Calculations on AsVO₄ (I4₁/amd) with PET-OMAD-S (machine-learned potential) yield a lowest zone-centre optic mode frequency (negative when imaginary) of -228.8 1/cm.
Calculations on MnCo2Pd (P4mm) with PET-OMat-S (machine-learned potential) yield a lowest zone-centre optic mode frequency (negative when imaginary) of 110.5 1/cm.
With r²SCAN+D3(BJ)-ATM, we obtain for scheelite-type LuAsO₄ (lattice parameters set to LuVO₄ values) a lowest zone-centre optic mode frequency (negative when imaginary) of 120.3 1/cm, a mean electronic dielectric constant ε∞ of 3.790, a mean long-wavelength refractive index of 1.947 and an optical birefringence (extraordinary minus ordinary) of -0.048.
With DFT-PBEsol, we obtain for La3FeSb (P4mm) a lowest zone-centre optic mode frequency (negative when imaginary) of 40.65 1/cm.
With DFT-r2SCAN, we obtain for Sn₂Cr (I4/mmm) a lowest zone-centre optic mode frequency (negative when imaginary) of 136.3 1/cm.
Calculations on GaInSe₂Te (Cm) (-0.75% (001) biaxial strain) with r²SCAN+D3(BJ) yield a lowest zone-centre optic mode frequency (negative when imaginary) of 15.19 1/cm.
With PET-OMat-S (machine-learned potential), we obtain for HfTiMnAu (P4mm) (on the lattice of HfTiMnNi) a lowest zone-centre optic mode frequency (negative when imaginary) of 113.4 1/cm.
Calculations on Sr2Au4ZnAgAl4 (C2/m) (at 2 GPa) with PET-MAD-S 1.6 (machine-learned potential) yield a lowest zone-centre optic mode frequency (negative when imaginary) of 37.99 1/cm.
With r²SCAN+rVV10, we obtain for B₄P₃N (Imm2) (+3% biaxial (010) strain at constant perpendicular cell length) a lowest zone-centre optic mode frequency (negative when imaginary) of 100.2 1/cm.
Calculations on Mn4TlAl (Cmmm) with DFT-r2SCAN yield a lowest zone-centre optic mode frequency (negative when imaginary) of 114.8 1/cm.
Calculations on ZnMoO4 (P2/c) (+3% uniaxial strain along [001], other dimensions held) with LC-ωPBE yield a lowest zone-centre optic mode frequency (negative when imaginary) of 67.86 1/cm.
Calculations on AgGeP (R3m) with DFT-PBEsol yield a lowest zone-centre optic mode frequency (negative when imaginary) of 65.94 1/cm.